DFT results

crystal, symmetry, system, method, remark, result
AgCo₂S₄, "I4₁/amd, No. 141", "Bi_Ag, 1 in 4", HSE06, -, substitution energy -0.2 eV
zinc-blende CdS, F-43m, "Zr substituting for Cd, 1 in 16", vdW-DF2, "doubtful: the moment doesn't fit the electron count, so bands are partly filled on this k-mesh", net spin moment of the cell 1.034 μB; largest spin moment on one atom 0.582 μB
InAgAu₂Y₃Mg₂, "Cm, No. 8", "Pt_Au, 1 in 6", PET-OMAD-S (machine-learned potential), -, substitution energy -0.7 eV
yttrium disilicide, -, "film, in (110) orientation,, about 8 Å thick, with La for the outermost Y", r2SCAN, -, density of states within about 0.2 eV of the Fermi level 0.402 states/eV per atom
FeMnTa₂(110), "Fm3̄m, No. 225", 6.4 Å film, r2SCAN, -, surface energy 2.7 J/m2
ScRhNi4, F-43m, "neutral Sc vacancy, 24-atom cell", PBEsol, -, density of states within about 0.4 eV of the Fermi level 1.673 states/eV per atom; spin polarisation near the Fermi level -31.69 %; net spin moment of the cell 9.186 μB; largest spin moment on one atom 0.504 μB
Al₅Ru, "I4/mcm, No. 140", -, PBEsol, -, formation energy -0.3 eV/atom
Ga₆RhIr₂, "P3̄m1, No. 164", "V_Ir[0], 36-atom cell, from the pure elements", r²SCAN+SOC, -, formation energy 1.4 eV
ordered LaAl₀.₂₅Ga₀.₇₅, "C2/m, No. 12", -, r2SCAN, -, density 6.430 g/cm³; mean distance to the nearest neighbour 2.963 Å; lattice constant a 7.714 Å; lattice constant b 9.277 Å; lattice constant c 5.715 Å; β of the conventional cell 90.36 °
Pt2PdIn4, -, "(10-11) film, about 7 Å thick (on the ordered crystal's own axes), with Mg for the outermost In", TM, -, calculated band gap 0.0 eV
Y2NiZn7, P-4m2, "neutral Ni-on-Zn antisite (site 1 of 5), 30-atom cell", r²SCAN+rVV10, -, density of states within about 0.4 eV of the Fermi level 0.556 states/eV per atom
Y2Fe3Al, P63/mmc, "(10-10) surface, 13.4 Å film", r2SCAN, -, mean distance to the nearest neighbour 2.705 Å; distance between the film's outermost nuclei 12.46 Å; shortest distance between two atoms 2.385 Å